Computed values

lutetium niobium oxide (LuNbO₄) (P2/c), (001) face, d_slab = 10.5 Å by AM05 (remark: doubtful: it includes the strain energy of another functional's geometry) => E_surf 1.05 J/m^2
titanium vanadium germanide (TiVGe₄) (F222), (110) face, d_slab = 8.5 Å by optB88-vdW (remark: doubtful: it includes the strain energy of another functional's geometry) => E_surf 1.54 J/m^2
zinc-blende CuCl(110) surface (F4̄3m), d_slab = 9.4 Å by PET-OMat-S (machine-learned potential) => E_surf 0.01 J/m^2
C40 VSi₂(0001) surface, d_slab = 10.5 Å by PBEsol => E_surf 2.40 J/m^2